## InAu4Sc (space group C2/m, #12)
DFT-r2SCAN results
remark: metallic, and in good metals electrons carry most of the heat
B/G: 3.61
longitudinal wave speed cL: 3.36 km s⁻¹
transverse sound velocity: 1.51 km s⁻¹
vm: 1.71 km s⁻¹
Debye temperature TD: 191 K
amorphous limit of the lattice thermal conductivity: 0.50 W/(m·K)

## CrMn2SrF8 (space group Cmmm, #65)
r2SCAN+U results
B/G: 3.57
longitudinal wave speed cL: 5.17 km s⁻¹
transverse sound velocity: 2.34 km s⁻¹
vm: 2.63 km s⁻¹
Debye temperature TD: 320 K
amorphous limit of the lattice thermal conductivity: 0.91 W/(m·K)

## Ni6Lu3Si2 (space group Im-3m, #229)
DFT-r2SCAN results
remark: metallic, and in good metals electrons carry most of the heat
B/G: 1.68
longitudinal wave speed cL: 5.06 km s⁻¹
transverse sound velocity: 2.92 km s⁻¹
vm: 3.24 km s⁻¹
Debye temperature TD: 396 K
amorphous limit of the lattice thermal conductivity: 1.0 W/(m·K)

## Al8Rh2Ru (space group Immm, #71)
DFT-r2SCAN results
remark: metallic, and in good metals electrons carry most of the heat
B/G: 2.07
longitudinal wave speed cL: 6.79 km s⁻¹
transverse sound velocity: 3.68 km s⁻¹
vm: 4.11 km s⁻¹
Debye temperature TD: 499 K
amorphous limit of the lattice thermal conductivity: 1.3 W/(m·K)

## SnInPd4Mg2 (space group R-3m, #166)
DFT-r2SCAN results
remark: metallic, and in good metals electrons carry most of the heat
B/G: 3.09
longitudinal wave speed cL: 4.48 km s⁻¹
transverse sound velocity: 2.13 km s⁻¹
vm: 2.40 km s⁻¹
Debye temperature TD: 279 K
amorphous limit of the lattice thermal conductivity: 0.75 W/(m·K)

## RhTb7I12 (space group R-3, #148)
r2SCAN+rVV10 results
B/G: 1.44
longitudinal wave speed cL: 2.48 km s⁻¹
transverse sound velocity: 1.49 km s⁻¹
vm: 1.64 km s⁻¹
Debye temperature TD: 147 K
amorphous limit of the lattice thermal conductivity: 0.27 W/(m·K)

## elemental sulfur (S) (space group C2, #5)
r2SCAN+rVV10 results
B/G: 1.63
longitudinal wave speed cL: 3.52 km s⁻¹
transverse sound velocity: 2.05 km s⁻¹
vm: 2.27 km s⁻¹
Debye temperature TD: 231 K
amorphous limit of the lattice thermal conductivity: 0.49 W/(m·K)
experiment: S (α, orthorhombic, Fddd): Debye temperature 250 K (40 K)

## IrCoCa3O6 (space group C2/c, #15)
r2SCAN+U results
B/G: 2.53
longitudinal wave speed cL: 5.76 km s⁻¹
transverse sound velocity: 2.93 km s⁻¹
vm: 3.28 km s⁻¹
Debye temperature TD: 427 K
amorphous limit of the lattice thermal conductivity: 1.2 W/(m·K)

## Al3InPd4 (space group R3, #146)
DFT-r2SCAN results
remark: metallic, and in good metals electrons carry most of the heat
B/G: 2.66
longitudinal wave speed cL: 5.22 km s⁻¹
transverse sound velocity: 2.61 km s⁻¹
vm: 2.93 km s⁻¹
Debye temperature TD: 351 K
amorphous limit of the lattice thermal conductivity: 0.94 W/(m·K)

## SrBiCr2O6 (space group P1)
r2SCAN+U results
B/G: 1.65
longitudinal wave speed cL: 6.03 km s⁻¹
transverse sound velocity: 3.49 km s⁻¹
vm: 3.88 km s⁻¹
Debye temperature TD: 510 K
amorphous limit of the lattice thermal conductivity: 1.4 W/(m·K)

## Sn5La (space group Immm, #71)
DFT-r2SCAN results
remark: metallic, and in good metals electrons carry most of the heat
B/G: 2.09
longitudinal wave speed cL: 3.57 km s⁻¹
transverse sound velocity: 1.93 km s⁻¹
vm: 2.15 km s⁻¹
Debye temperature TD: 210 K
amorphous limit of the lattice thermal conductivity: 0.44 W/(m·K)

## C26H20Eu2N4O18 (space group P-1, #2)
r2SCAN+rVV10 results
B/G: 2.72
longitudinal wave speed cL: 3.77 km s⁻¹
transverse sound velocity: 1.87 km s⁻¹
vm: 2.10 km s⁻¹
Debye temperature TD: 290 K
amorphous limit of the lattice thermal conductivity: 0.90 W/(m·K)

## Sn2SiS4 (space group P21/c, #14)
r2SCAN+rVV10 results
B/G: 1.54
longitudinal wave speed cL: 2.95 km s⁻¹
transverse sound velocity: 1.74 km s⁻¹
vm: 1.93 km s⁻¹
Debye temperature TD: 196 K
amorphous limit of the lattice thermal conductivity: 0.42 W/(m·K)

## Y4Sb3 (space group I-43d, #220)
r2SCAN+rVV10 results
remark: metallic, and in good metals electrons carry most of the heat
B/G: 1.91
longitudinal wave speed cL: 4.38 km s⁻¹
transverse sound velocity: 2.43 km s⁻¹
vm: 2.71 km s⁻¹
Debye temperature TD: 267 K
amorphous limit of the lattice thermal conductivity: 0.56 W/(m·K)

## caesium tetrachloropalladate(II) (Cs2PdCl4) (space group P4/mmm, #123)
r2SCAN+rVV10 results
B/G: 1.76
longitudinal wave speed cL: 2.60 km s⁻¹
transverse sound velocity: 1.48 km s⁻¹
vm: 1.64 km s⁻¹
Debye temperature TD: 148 K
amorphous limit of the lattice thermal conductivity: 0.28 W/(m·K)

## Ta4Rh5Sb5 (space group I-4)
DFT-r2SCAN results
B/G: 2.53
longitudinal wave speed cL: 4.77 km s⁻¹
transverse sound velocity: 2.43 km s⁻¹
vm: 2.72 km s⁻¹
Debye temperature TD: 295 K
amorphous limit of the lattice thermal conductivity: 0.71 W/(m·K)

## Ga2Pd5 (space group Pnma, #62)
DFT-r2SCAN results
remark: metallic, and in good metals electrons carry most of the heat
B/G: 2.93
longitudinal wave speed cL: 4.76 km s⁻¹
transverse sound velocity: 2.30 km s⁻¹
vm: 2.59 km s⁻¹
Debye temperature TD: 315 K
amorphous limit of the lattice thermal conductivity: 0.87 W/(m·K)

## BeLuLa3S7 (space group P63, #173)
DFT-r2SCAN results
B/G: 1.70
longitudinal wave speed cL: 4.45 km s⁻¹
transverse sound velocity: 2.56 km s⁻¹
vm: 2.84 km s⁻¹
Debye temperature TD: 295 K
amorphous limit of the lattice thermal conductivity: 0.65 W/(m·K)

## Ga3Ni4Y2Si (space group P-4m2, #115)
DFT-r2SCAN results
remark: metallic, and in good metals electrons carry most of the heat
B/G: 2.79
longitudinal wave speed cL: 5.23 km s⁻¹
transverse sound velocity: 2.57 km s⁻¹
vm: 2.89 km s⁻¹
Debye temperature TD: 344 K
amorphous limit of the lattice thermal conductivity: 0.92 W/(m·K)

## Ti5O (space group C2/c)
DFT-r2SCAN results
remark: metallic, and in good metals electrons carry most of the heat
B/G: 4.18
longitudinal wave speed cL: 6.33 km s⁻¹
transverse sound velocity: 2.70 km s⁻¹
vm: 3.05 km s⁻¹
Debye temperature TD: 369 K
amorphous limit of the lattice thermal conductivity: 1.1 W/(m·K)

## BaAgGa (space group P213)
DFT-r2SCAN results
remark: metallic, and in good metals electrons carry most of the heat
B/G: 3.14
longitudinal wave speed cL: 3.16 km s⁻¹
transverse sound velocity: 1.50 km s⁻¹
vm: 1.68 km s⁻¹
Debye temperature TD: 163 K
amorphous limit of the lattice thermal conductivity: 0.36 W/(m·K)

## C6H6N4 (space group P21/c, #14)
r2SCAN+rVV10 results
B/G: 2.18
longitudinal wave speed cL: 4.31 km s⁻¹
transverse sound velocity: 2.30 km s⁻¹
vm: 2.57 km s⁻¹
Debye temperature TD: 362 K
amorphous limit of the lattice thermal conductivity: 1.1 W/(m·K)

## Pd3PrS4 (space group Pm-3n, #223)
DFT-r2SCAN results
remark: metallic, and in good metals electrons carry most of the heat
B/G: 3.18
longitudinal wave speed cL: 4.98 km s⁻¹
transverse sound velocity: 2.34 km s⁻¹
vm: 2.64 km s⁻¹
Debye temperature TD: 293 K
amorphous limit of the lattice thermal conductivity: 0.75 W/(m·K)

## La2ScMg6 (space group P6/mmm)
DFT-r2SCAN results
remark: metallic, and in good metals electrons carry most of the heat
B/G: 1.56
longitudinal wave speed cL: 4.68 km s⁻¹
transverse sound velocity: 2.75 km s⁻¹
vm: 3.05 km s⁻¹
Debye temperature TD: 304 K
amorphous limit of the lattice thermal conductivity: 0.63 W/(m·K)

## PtBa4F (space group Cmcm, #63)
DFT-r2SCAN results
remark: metallic, and in good metals electrons carry most of the heat
B/G: 2.13
longitudinal wave speed cL: 2.48 km s⁻¹
transverse sound velocity: 1.33 km s⁻¹
vm: 1.49 km s⁻¹
Debye temperature TD: 124 K
amorphous limit of the lattice thermal conductivity: 0.23 W/(m·K)

## antimonous sulfate (Sb2(SO4)3) (space group P21/c, #14)
DFT-r2SCAN results
B/G: 1.33
longitudinal wave speed cL: 3.70 km s⁻¹
transverse sound velocity: 2.27 km s⁻¹
vm: 2.51 km s⁻¹
Debye temperature TD: 314 K
amorphous limit of the lattice thermal conductivity: 0.81 W/(m·K)

## Sr8In2P (space group C2/m)
DFT-r2SCAN results
remark: metallic, and in good metals electrons carry most of the heat
B/G: 1.92
longitudinal wave speed cL: 2.98 km s⁻¹
transverse sound velocity: 1.65 km s⁻¹
vm: 1.84 km s⁻¹
Debye temperature TD: 154 K
amorphous limit of the lattice thermal conductivity: 0.28 W/(m·K)

## Al2Ni6Zr3 (space group Im-3m, #229)
DFT-r2SCAN results
remark: metallic, and in good metals electrons carry most of the heat
B/G: 1.93
longitudinal wave speed cL: 6.07 km s⁻¹
transverse sound velocity: 3.36 km s⁻¹
vm: 3.74 km s⁻¹
Debye temperature TD: 460 K
amorphous limit of the lattice thermal conductivity: 1.2 W/(m·K)

## Pt2Mg5Ba (space group Immm, #71)
DFT-r2SCAN results
remark: metallic, and in good metals electrons carry most of the heat
B/G: 2.05
longitudinal wave speed cL: 3.68 km s⁻¹
transverse sound velocity: 2.00 km s⁻¹
vm: 2.23 km s⁻¹
Debye temperature TD: 232 K
amorphous limit of the lattice thermal conductivity: 0.52 W/(m·K)

## RuCaGe (space group P4/nmm, #129)
DFT-r2SCAN results
remark: metallic, and in good metals electrons carry most of the heat
B/G: 1.68
longitudinal wave speed cL: 4.71 km s⁻¹
transverse sound velocity: 2.72 km s⁻¹
vm: 3.01 km s⁻¹
Debye temperature TD: 327 K
amorphous limit of the lattice thermal conductivity: 0.75 W/(m·K)

## trinickel phosphide (Ni3P) (space group Pnma, #62)
DFT-r2SCAN results
remark: metallic, and in good metals electrons carry most of the heat
B/G: 3.14
longitudinal wave speed cL: 6.23 km s⁻¹
transverse sound velocity: 2.94 km s⁻¹
vm: 3.31 km s⁻¹
Debye temperature TD: 445 K
amorphous limit of the lattice thermal conductivity: 1.4 W/(m·K)

## Au4Pd2Y (space group I4/mmm, #139)
DFT-r2SCAN results
remark: metallic, and in good metals electrons carry most of the heat
B/G: 4.03
longitudinal wave speed cL: 3.66 km s⁻¹
transverse sound velocity: 1.58 km s⁻¹
vm: 1.79 km s⁻¹
Debye temperature TD: 202 K
amorphous limit of the lattice thermal conductivity: 0.54 W/(m·K)